First-principles data

r2SCAN predicts that Pt12RhMn3 (P4/mmm) has a site moments (Rh) of 0.92 μB.